Calculated properties

Q: What does r²SCAN give for the (110) surface of YZr4Ru5 (space group P4/mmm) (6.9 Å film)?
A: The calculated band gap is 0.00 eV.

Q: What does HSE03 give for Au8Ge (space group I4/mmm)?
A: The calculated band gap is 0.00 eV.

Q: What does HSE give for V2TiGa2 (space group P4/mbm)?
A: The calculated band gap is 0.00 eV.

Task: estimate the DFT-LDA result for a film, in (010) orientation, of La6Ag5Al (thickness ≈ 8 Å, indexed as {110} in the underlying cubic cell, Au substituted for the outermost Ag).
Answer: calculated band gap 0.00 eV

Task: estimate the r2SCAN+rVV10 result for Ti3WCo2 (space group No. 123).
Answer: calculated band gap 0.00 eV

Task: estimate the r²SCAN result for the (100) Cs2N3Br surface (space group No. 127) (film thickness 9.4 Å).
Answer: calculated band gap 4.49 eV

Q: What does rev-vdW-DF2 give for Ba3SeTe2 (space group No. 164)?
A: The calculated band gap is 1.53 eV.

Q: What does HSE give for SrCa2Au (space group No. 62)?
A: The calculated band gap is 0.00 eV.

Q: What does HSE give for the (11-20) LaAuAs surface (space group No. 156) (film thickness 6.6 Å)?
A: The calculated band gap is 0.00 eV.

Q: What does DFT-LDA give for the (100) SrAuCuGe2 surface (space group No. 119) (film thickness 8.7 Å)?
A: The calculated band gap is 0.00 eV.

Task: estimate the HSE result for Pt5Ag3 (space group No. 38).
Answer: calculated band gap 0.00 eV

Q: What does vdW-DF2 give for the (100) MgHgS2 surface (space group No. 33) (film thickness 3.5 Å)?
A: The calculated band gap is 2.36 eV.

Task: estimate the HSE result for the (001) IrGaGe2 surface (space group No. 63) (film thickness 11.7 Å).
Answer: calculated band gap 0.00 eV

Q: What does HSE give for the (11-20) MgPbSe2 surface (space group No. 160) (film thickness 6.0 Å)?
A: The calculated band gap is 2.34 eV.

In the lab, RbSb (P212121) shows a band gap of 0.88 eV.
Task: estimate the HSE result for RbSb (space group No. 19).
Answer: calculated band gap 1.09 eV

Q: What does r2SCAN+rVV10 give for Sn4SeS3C4N4F4 (space group No. 6)?
A: The calculated band gap is 2.84 eV.